At the rev-vdW-DF2 level, 2% biaxially compressed free-standing ML 2H-WSe2 containing one Mo_W defect (remark: a lower bound, as the guest's own compounds aren't counted; not checked against measurements) shows an energy of formation when neutral, tungsten-rich, taking molybdenum from its bcc crystal of -0.38 eV and an energy of formation when neutral, selenium-rich, taking molybdenum from its bcc crystal of -1.83 eV.
At the hybrid DFT (HSE06) level, 2% biaxially compressed free-standing ML 2H-WS2 containing one Mo_W defect (remark: a lower bound, as the guest's own compounds aren't counted; not checked against measurements) shows an energy of formation when neutral, tungsten-rich, taking molybdenum from its bcc crystal of -0.21 eV and an energy of formation when neutral, sulfur-rich, taking molybdenum from its bcc crystal of -2.91 eV.
According to rev-vdW-DF2, Ca on Mo's site in free-standing monolayer 2H-MoS2 (remark: a lower bound, as the guest's own compounds aren't counted; not checked against measurements) has a formation energy of the neutral defect, Mo-rich, relative to face-centred cubic Ca of 3.00 eV and a formation energy of the neutral defect, S-rich, relative to face-centred cubic Ca of 0.32 eV.